DFT results

We ran B2GP-PLYP-D3(BJ)//ωB97X-D3(BJ) on gaseous TeH(OSiMe3) (name: hydrido(trimethylsiloxo)tellurium) (remark: not checked against measurements) and found that its vertical IP is 8.28 eV, its adiabatic ionisation energy is 7.93 eV, its adiabatic electron affinity Eea is 1.03 eV and its vertical detachment energy of the anion is 2.26 eV. When gaseous MoCl4(OH) (name: tetrachloro(hydroxo)molybdenum) is calculated with PBE0-D3(BJ)//ωB97X-D3(BJ) (remark: not checked against measurements), the vertical IP is 9.21 eV, the adiabatic ionisation energy is 8.99 eV, the vertical first electron affinity is 3.57 eV, the adiabatic electron affinity Eea is 3.90 eV and the vertical detachment energy of the anion is 4.14 eV. We ran r2SCAN-D4//ωB97X-D3(BJ) on gaseous MgCp2 (name: bis(cyclopentadienyl)magnesium) (remark: not checked against measurements) and found that its vertical IP is 7.77 eV and its adiabatic ionisation energy is 7.68 eV. We ran ωB97M-V//ωB97X-D3(BJ) on gaseous RuBr2 (name: ruthenium dibromide) (remark: not checked against measurements) and found that its vertical IP is 9.90 eV, its vertical first electron affinity is 2.82 eV, its adiabatic electron affinity Eea is 2.90 eV and its vertical detachment energy of the anion is 2.95 eV. We ran PBE0-D3(BJ)//ωB97X-D3(BJ) on gaseous CF2Cl (name: chlorodifluoromethyl radical) (remark: not checked against measurements) and found that its vertical IP is 10.11 eV, its vertical first electron affinity is 0.45 eV and its vertical detachment energy of the anion is 3.41 eV. We ran ωB97M-V//ωB97X-D3(BJ) on gaseous SbBr3 (name: antimony tribromide) (remark: not checked against measurements) and found that its vertical IP is 9.94 eV, its adiabatic ionisation energy is 9.71 eV, its vertical first electron affinity is 0.68 eV, its adiabatic electron affinity Eea is 2.05 eV and its vertical detachment energy of the anion is 3.79 eV. We ran r2SCAN-D4//ωB97X-D3(BJ) on gaseous TaCl2I (name: dichloroiodotantalum) (remark: not checked against measurements; a ground state's spin is unsure) and found that its vertical IP is 7.40 eV, its adiabatic ionisation energy is 7.23 eV and its adiabatic electron affinity Eea is 1.56 eV. When gaseous ReOBr (name: bromooxorhenium) is calculated with CCSD(T)//ωB97X-D3(BJ) (remark: not checked against measurements), the vertical IP is 8.80 eV, the adiabatic ionisation energy is 8.79 eV, the vertical first electron affinity is 1.84 eV, the adiabatic electron affinity Eea is 2.23 eV and the vertical detachment energy of the anion is 2.38 eV. When gaseous RuBr(CO)2 (name: bromodicarbonylruthenium) is calculated with B2GP-PLYP-D3(BJ)//ωB97X-D3(BJ) (remark: not checked against measurements), the vertical IP is 9.34 eV, the adiabatic ionisation energy is 8.71 eV, the vertical first electron affinity is 2.88 eV, the adiabatic electron affinity Eea is 3.16 eV and the vertical detachment energy of the anion is 3.25 eV. When gaseous CH2NH2 (name: aminomethyl radical) is calculated with ωB97M-V//ωB97X-D3(BJ) (remark: not checked against measurements), the vertical IP is 7.01 eV. We ran B2GP-PLYP-D3(BJ)//ωB97X-D3(BJ) on gaseous [CuCl]2 (name: copper monochloride dimer) and found that its vertical IP is 9.17 eV. When gaseous BMe(OEt) (name: ethoxo(methyl)boron) is calculated with CCSD(T)//ωB97X-D3(BJ) (remark: not checked against measurements), the vertical IP is 7.24 eV, the adiabatic ionisation energy is 5.59 eV, the adiabatic electron affinity Eea is 0.24 eV and the vertical detachment energy of the anion is 0.49 eV. When gaseous TiCl2Br (name: bromodichlorotitanium) is calculated with r2SCAN-D4//ωB97X-D3(BJ), the vertical IP is 8.75 eV. When gaseous Ni(NH2) (name: amidonickel) is calculated with B2GP-PLYP-D3(BJ)//ωB97X-D3(BJ) (remark: not checked against measurements; spin-contaminated; an electronic state is unsure), the vertical IP is 7.01 eV and the vertical first electron affinity is 0.87 eV. When gaseous V(O)Me3 (name: trimethyloxovanadium) is calculated with r2SCAN-D4//ωB97X-D3(BJ) (remark: not checked against measurements), the vertical IP is 9.83 eV, the IE_ad (rearranged cation structure) is 7.73 eV, the vertical first electron affinity is 0.60 eV, the adiabatic electron affinity Eea is 1.18 eV and the vertical detachment energy of the anion is 1.57 eV. When gaseous Nb(NtBu)Br3 (name: tribromo(tert-butylimido)niobium) is calculated with B2GP-PLYP-D3(BJ)//ωB97X-D3(BJ) (remark: not checked against measurements), the vertical IP is 9.80 eV, the adiabatic ionisation energy is 9.34 eV, the vertical first electron affinity is 1.08 eV, the adiabatic electron affinity Eea is 1.62 eV and the vertical detachment energy of the anion is 1.95 eV. When gaseous InMe(SiMe3) (name: methyl(trimethylsilyl)indium) is calculated with CCSD(T)//ωB97X-D3(BJ) (remark: not checked against measurements), the vertical IP is 6.25 eV, the adiabatic ionisation energy is 5.41 eV, the vertical first electron affinity is 0.81 eV, the adiabatic electron affinity Eea is 1.41 eV and the vertical detachment energy of the anion is 1.74 eV. When gaseous ScCl2 (name: scandium dichloride) is calculated with PBE0-D3(BJ)//ωB97X-D3(BJ) (remark: not checked against measurements), the vertical IP is 7.65 eV, the adiabatic ionisation energy is 7.01 eV and the adiabatic electron affinity Eea is 1.50 eV. When gaseous ZnEt(NEt2) (name: (diethylamido)(ethyl)zinc) is calculated with PBE0-D3(BJ)//ωB97X-D3(BJ) (remark: not checked against measurements), the vertical IP is 7.19 eV and the adiabatic ionisation energy is 6.97 eV. We ran B2GP-PLYP-D3(BJ)//ωB97X-D3(BJ) on gaseous Ru(CO)(PF3) (name: carbonyl(trifluorophosphine)ruthenium) (remark: not checked against measurements; a ground state's spin is unsure) and found that its vertical IP is 7.90 eV, its adiabatic ionisation energy is 7.65 eV and its adiabatic electron affinity Eea is 1.65 eV. When gaseous TaF2(NH2) (name: amidodifluorotantalum) is calculated with B2GP-PLYP-D3(BJ)//ωB97X-D3(BJ) (remark: not checked against measurements), the vertical IP is 7.17 eV, the adiabatic ionisation energy is 7.10 eV, the adiabatic electron affinity Eea is 0.59 eV and the vertical detachment energy of the anion is 0.88 eV. When gaseous SiF(OH)2 (name: fluorodihydroxosilicon) is calculated with PBE0-D3(BJ)//ωB97X-D3(BJ) (remark: not checked against measurements), the vertical IP is 9.04 eV, the adiabatic ionisation energy is 7.54 eV, the vertical first electron affinity is 0.83 eV, the adiabatic electron affinity Eea is 1.52 eV and the vertical detachment energy of the anion is 2.48 eV. When gaseous Ir(C5Me5)(CO)2 (name: dicarbonyl(pentamethylcyclopentadienyl)iridium) is calculated with B2GP-PLYP-D3(BJ)//ωB97X-D3(BJ) (remark: not checked against measurements), the vertical IP is 6.92 eV and the adiabatic ionisation energy is 6.77 eV. We ran r2SCAN-D4//ωB97X-D3(BJ) on gaseous SnMe3(OiPr) (name: isopropoxotrimethyltin) (remark: not checked against measurements) and found that its vertical IP is 8.43 eV and its adiabatic ionisation energy is 8.12 eV.